RuCo3Si4 in R3 by SevenNet-l3i5 (machine-learned potential) -> formation energy per atom -0.6 eV/atom